DFT results

GGA-PBEsol run on Mg6Zn2Te7Se in Imm2, No. 44 finished: average electron effective mass = 0.27 mₑ
GFN1-xTB (tight binding) run on GaB5As6 in Pmm2, No. 25, -3% strain applied along the [001] axis finished: average volume per atom = 14 Å^3/atom